DFT results

P21/c HfO₂ co-doped with 6.25% Al and 6.25% Gd on the cation sublattice, charge-compensated by vacancies on 3.12% of O sites, 0 GPa, Hf₂₈Al₂Gd₂O₆₂ quasirandom supercell, single configuration / HSE06 (remark: not checked against measurements; 4f levels left out) / calculated energy band gap (counting any defect levels) 5.46 eV